First-principles data

Calculations on MgIrPdAl (F-43m) with GGA-PBE yield a magnetic moment of 0.00 μB per atom. Calculations on Na2Rh3PdB4 (C2) with r2SCAN meta-GGA yield a magnetic moment of 0.00 μB per atom. With r²SCANh, we obtain for HP3-SiS2 a magnetic moment of 0.00 μB per atom. Calculations on In3Cr4F12 (R-3m) with r²SCAN+U yield a magnetic moment of 0.79 μB per atom. Calculations on TlCdI2Cl (Amm2) with r2SCAN meta-GGA yield a magnetic moment of 0.00 μB per atom. Calculations on CuV2O6 (P-1) with r2SCAN meta-GGA (remark: the magnetic order is undecided) yield a magnetic moment of 0.11 μB per atom. With r2SCAN meta-GGA, we obtain for TlReO4 (P4/nbm) a magnetic moment of 0.00 μB per atom. With r2SCAN meta-GGA, we obtain for Li2O (P4/nmm) a magnetic moment of 0.00 μB per atom. With r2SCAN meta-GGA, we obtain for K2LiLaBi2 (P-4m2) a magnetic moment of 0.00 μB per atom. Calculations on RaNd2FeO5 (I4/mcm) with r²SCAN+U (remark: 4f moments left out) yield a magnetic moment of 0.00 μB per atom. Calculations on Mg6Ni16Ge7 (Fm-3m) with r2SCAN meta-GGA yield a magnetic moment of 0.00 μB per atom. With r²SCAN+U, we obtain for MnO2 (I41/amd) a magnetic moment of 0.00 μB per atom.